First-principles data

According to r²SCAN+rVV10, 2-atom Ta cluster on CH3-covered Si(111) with full coverage of one CH3 on each top-layer Si atom (lowest form found, unreacted with the surface) (remark: this method missed its lab check; rests on an intact structure that is metastable against reacting with the surface; a lower structure may have been missed) has an energy per atom relative to the bulk metal of 5.83 eV and a binding energy per atom against free atoms (positive if bound) of 2.48 eV.